When CsKPdGe2 [P-6m2] (+2% biaxial strain in the (10-10) plane, other dimensions held) is calculated with DFT-PBEsol, the strain energy is 8.557 meV per atom and the average in-plane normal stress (+ tensile, − compressive) is 1.576 GPa.
We ran DFT-PBEsol on Ge2Si [Imm2] (-3% uniaxial strain along [001]) and found that its strain energy is 6.219 meV per atom and its uniaxial stress σ (positive in tension) is -2.945 GPa.
We ran optB88-vdW on In3Al2PSb4 [R3m] (+3% biaxial strain in the (0001) plane) and found that its strain energy is 16.09 meV per atom and its average in-plane normal stress (+ tensile, − compressive) is 2.515 GPa.
When CdZnGeSe4 [I-4] (+2.4% uniaxial strain along [100], other dimensions held) is calculated with DFT-r2SCAN, the strain energy is 2.779 meV per atom and the uniaxial stress σ (positive in tension) is 1.428 GPa.
When Ti3TaNb2W3Al3 [Imm2] (+1% biaxial strain in the (001) plane) is calculated with PET-OMat-S+D3(BJ) (machine-learned potential), the strain energy is 1.464 meV per atom and the average in-plane normal stress (+ tensile, − compressive) is 1.503 GPa.
When ZnN6 [P21/c] (-0.75% uniaxial strain along [010]) is calculated with r2SCAN+D3(BJ), the strain energy is 0.063 meV per atom and the uniaxial stress σ (positive in tension) is -0.134 GPa.
When InAlN2 [I-42d] (-1% uniaxial strain along [001]) is calculated with DFT-PBEsol, the strain energy is 0.500 meV per atom and the uniaxial stress σ (positive in tension) is -1.145 GPa.
When Si3C [P-3m1] (+1% uniaxial strain along [11-20]) is calculated with MEAM (force field), the strain energy is 0.864 meV per atom and the uniaxial stress σ (positive in tension) is 1.846 GPa.